Computed values

C14 Mg2Lu, (10-10) slab, film thickness 5.1 Å by HSE06 (remark: doubtful: it includes the strain energy of another functional's geometry) → surface energy 0.95 J/m²
PuOF [P4/nmm], (100) surface, 5.9 Å film by SevenNet-0 (machine-learned potential) → surface energy 0.74 J/m²
ScHf4Rh5 [P4/mmm], (110) slab, film thickness 4.6 Å by r²SCAN → surface energy 1.59 J/m²
TiMo6 [Fmmm], (100) slab, film thickness 4.7 Å by MACE-MPA-0 (machine-learned potential) → surface energy 3.05 J/m²
Ti3MoN2 [C2/m], (100) slab, film thickness 8.5 Å by OFR2 (remark: doubtful: it includes the strain energy of another functional's geometry) → surface energy 1.81 J/m²
GaAl2N3 [I-4m2], (100) slab, film thickness 9.4 Å by AM05 (remark: doubtful: it includes the strain energy of another functional's geometry) → surface energy 2.32 J/m²
Co5Ge3 [P63/mcm], (10-11) slab, film thickness 5.6 Å by GGA-PBEsol → surface energy 1.93 J/m²
CaLa2ZrO6 [R-3], (11-20) slab, film thickness 11.9 Å by HSE06 → surface energy 0.93 J/m²